DFT results

* InPd7 (I4/mmm), at 7.5 gigapascals: OFR2 volume 14.6 Å³ per atom